DFT results

GGA-PBEsol run on Y₆In₂CO (space group Fm3̄m), neutral In-site vacancy (V_In), 30-atom supercell, referenced to the pure elements finished: defect formation energy = 4.51 eV
GGA-PBEsol run on (110) Zr₅RhZn₄ surface (space group P4/mmm), 7.0 Å thick film finished: work function Φ = 4.13 eV
PET-OMAD-S (machine-learned potential) run on NbCu₂ (space group P6/mmm) finished: formation enthalpy = 0.00 eV/atom
LDA run on β-KP2SbSe6 (space group P21), neutral Se-on-Sb antisite, 40-atom cell finished: net μ_spin per cell = 1 μB, maximum local spin moment = 0.351 μB
HSE06+D3(BJ) run on In₅AlAs₆ (space group P3m1), neutral As antisite on the In site (As_In) (site 5 of 5), supercell of 36 atoms finished: calculated maximum bandgap in the neighbourhood of the Fermi energy = 0.253 eV, calculated gap between the highest occupied and lowest unoccupied levels = 0.253 eV
N12 run on (110) LaIr₂Al₃ surface (space group Cmcm), 18.5 Å thick film finished: work function Φ = 2.98 eV
GGA-PBEsol run on (010) NbFeP surface (space group Pnma), 5.3 Å thick film finished: work function Φ = 4.47 eV
SevenNet-0 (machine-learned potential) run on V₃Mn₂Fe (space group P4/mmm), substitutional Cr impurity at the Mn site (Cr_Mn), 1 out of 8 finished: energy of substitution = 0.04 eV
GGA-PBEsol run on MgCd2O3 (space group Cmc21), (100) surface, 5.3 Å film finished: EA = 4.42 eV
HSE run on ordered RbO₂I₀.₇₅Cl₀.₂₅ (space group Imm2) finished: mass per unit volume = 4.154 g/cm3, average nearest-neighbor distance = 2.082 angstrom, unit cell dimension a = 6.556 angstrom, b lattice parameter = 16.32 angstrom, lattice parameter c = 6.619 angstrom, mean separation ⟨d⟩ between chlorine and its 2 closest neighbors = 1.555 angstrom
mBEEF run on LaRh₂GaGe (space group I4mm) finished: density of states within about 0.4 eV of the Fermi energy = 0.462 states/eV per atom
HSE run on (112̄0) KClF₂ surface (space group R3̄m), 8.6 Å thick film finished: calculated lowest direct bandgap = 5.311 eV
GGA-PBEsol run on Ag2Cu (space group P3m1), Pd substituting for Ag (site 6 of 6), 1 in 24 finished: density of states within about 0.4 eV of the Fermi energy = 0.277 states/eV per atom
HSE run on dirubidium rhodizonate (space group C2/m) finished: unit cell dimension a = 12.60 angstrom, b lattice parameter = 8.417 angstrom, lattice parameter c = 3.999 angstrom
PET-OMat-S (machine-learned potential) run on HfMoSi (space group Pnma), neutral C interstitial, 24-atom cell, from the pure elements finished: defect formation energy = 1.07 eV
GGA-PBEsol run on In₄NP₂As (space group Pmm2), substitutional C impurity at the N site (C_N), 1 out of 4 finished: density of states within about 0.4 eV of the Fermi energy = 0.172 states/eV per atom
PET-OMat-S (machine-learned potential) run on Ti₄Sn₂CP (space group P3̄m1), substitutional N impurity at the C site (N_C), 1 out of 4 finished: energy of substitution = -1.57 eV
HSE run on (101̄0) Sc₂TiZn₆ surface (space group P6/mmm), 6.4 Å thick film finished: density of states within about 0.2 eV of the Fermi energy = 0.339 states/eV per atom, maximum local spin moment = 1.505 μB
LAK run on Na₂TlInS₄ (space group P2/m), neutral Tl-site vacancy (V_Tl), supercell of 32 atoms finished: calculated maximum bandgap in the neighbourhood of the Fermi energy = 1.255 eV, calculated gap between the highest occupied and lowest unoccupied levels = 0.000 eV
HSE12 run on CuAgHgSnTe4 (space group C2) finished: calculated energy band gap = 0.55 eV
PET-OMat-S (machine-learned potential) run on ordered Cd₀.₅Hg₀.₅Se₀.₇₅Te₀.₂₅ (space group P3m1), substitutional Sb impurity at the Se site (Sb_Se) (next to 1 Cd and 3 Hg), 1 out of 12 finished: energy of substitution = 1.17 eV
GGA-PBEsol run on Y₃In₃Ga₂N₈ (space group Pm), neutral Y antisite on the In site (Y_In) (site 1 of 3), 32-atom supercell, referenced to the pure elements finished: defect formation energy = -3.04 eV
GGA-PBEsol run on (110) Mn₂Fe₃Co₂ surface (space group C2/m), 7.6 Å thick film finished: work function Φ = 4.74 eV
r²SCAN run on W₃TeO₁₂ (space group R3̄) (remark: doubtful: two programs disagree under PBEsol) finished: atomic volume = 12.6 A^3/atom